Simulation summary

PET-MAD-S 1.6 (machine-learned potential) predicts that MgHg$_{2}$Se$_{2}$S (P1, #1) has a polycrystalline shear modulus in the Voigt-Reuss-Hill approximation of 14.73 GPa, an E$_{VRH}$ of 40.18 GPa, a Γ-point frequency of the computational cell's topmost phonon branch of 331.6 1/cm, a mixing enthalpy with respect to Cm MgHg$_{2}$S$_{3}$ and Cm MgHg$_{2}$Se$_{3}$ of 0.380 meV/atom, a ν$_{H}$ of 0.363 and a polycrystalline P-wave velocity of 3.320 km/s.
r²SCAN predicts that Au incorporated on the Cu sublattice in copper aluminate (CuAl$_{2}$O$_{4}$) (I4$_{1}$/amd, #141) (1/4 substitution) (remark: doubtful: the run may have ended in a false, metastable or unconverged electronic or spin state) has a substitution energy E$_{sub}$ of 3.53 eV.
HSE06 gives Al incorporated on the Sn sublattice (4-fold site) in tin(II) sulfide (SnS) (Amm2, #38) (x_Al = 4.17%) a DOS within ~0.4 eV of E$_{F}$ of 0.101 states/eV per atom.
r²SCAN predicts that N incorporated on the O sublattice (4-fold site) in lithium superoxide (LiO$_{2}$) (P2$_{1}$/c, #14) (1/32 substitution) has a net spin magnetization integrated over the cell of 1 Bohr magnetons and a maximum site-projected spin moment of 0.321 Bohr magnetons.